First-principles data

PET-OMAD-S (machine-learned potential) gives TlBiSTe (space group R3m) a V/N of 29.7 A^3/atom.
r2SCAN predicts that Rb2Li2ThO4 (space group C2/m) (+0.75% biaxial strain in the (010) plane) has a static dielectric constant κ of 12.9.
r2SCAN predicts that CuSbS (space group Pmn2_1) (remark: without LO-TO splitting) has a maximum zone-center phonon frequency (no LO-TO splitting) of 307 1/cm.
B3LYP+SOC predicts that Ag2CdSiSe4 (space group I-42m) (-1% uniaxial strain along [001]) has a lowest zone-center optical phonon frequency (negative if imaginary) of 36.87 1/cm.
r2SCAN predicts that Zr4AgCu (space group Cmmm) has a heat of formation of -0.10 eV atom⁻¹.
PET-MAD-S 1.6+D3(BJ) (machine-learned potential) gives Zn3SeTe2 (space group I-4m2) (remark: doubtful) a lattice thermal conductivity at 300 K, averaged over x, y and z of 16.57 W/m·K, a lattice thermal conductivity perpendicular to the c axis at 300 K of 17.89 W/m·K and an average κ_L at 300 K (isotopically pure) of 17.26 W/m·K.
PBEsol predicts that BeInAlTeSe3 (space group P1) (pressure: 3 GPa) has a calculated band gap E_g of 1.35 eV.
rVV10 gives Co3NCl2I (space group Pm) (remark: doubtful) a largest local spin magnetic moment μ_spin of 1.607 μB.
revPBE0 predicts that NiCN2 (nickel cyanamide) (space group R-3m) has a magnetic moment of 0.00 μB/atom.
r2SCAN gives BaSr3O4 (space group Pm-3m) (+2% biaxial strain parallel to (001)) a calculated lowest direct bandgap of 2.776 eV.
PET-OMat-S (machine-learned potential) gives InGa4AlNAs5 (space group Cm) a lowest zone-center optical phonon frequency (negative if imaginary) of 49.99 1/cm.
MS1 predicts that MgZn2O3 (space group I-4m2) has a V/N of 12.0 A^3/atom.
r2SCAN+rVV10 predicts that Pb4SeTe3 (space group P4/mmm) (+3% biaxial strain parallel to (110)) has a calculated lowest direct bandgap of 0.633 eV.
HSE06 predicts that inverse Heusler Fe2CoSi (space group F-43m) (remark: doubtful: the run may have ended in a false, metastable or unconverged electronic or spin state; without LO-TO splitting) has a maximum zone-center phonon frequency (no LO-TO splitting) of 319 1/cm.
N12 predicts that SrMg2H6 (space group P4/mmm) has a harmonic mean of the directional hole effective masses of 0.591 m_e, an arithmetic mean of the Voigt and Reuss shear moduli of 27.10 GPa, a Hill Young's modulus E_H of 67.56 GPa, an elastic stiffness constant C11 of 86.74 GPa and an elastic stiffness constant C12 of 9.07 GPa.
In experiments on Ga2O3 (β, C2/m) at ambient pressure, the highest zone-centre phonon is 772 cm⁻¹ (298 K, Ag(10), highest Raman-active mode). PBEsol predicts that monoclinic gallium sesquioxide (pressure: 15 GPa) (remark: without LO-TO splitting) has a maximum zone-center phonon frequency (no LO-TO splitting) of 793 1/cm.